Simulation summary

formula & symmetry & theory & result & experimental value \\
\hline
titania & Pnma, #62 & DFT-PBE & formation enthalpy -3.04 eV/atom & TiO2 (phase not stated): formation enthalpy = -224.6 kcal/mol \\
zinc-blende aluminium phosphide & - & PET-MAD-S 1.6 (machine-learned potential) & average volume per atom 20.5 A^3/atom & - \\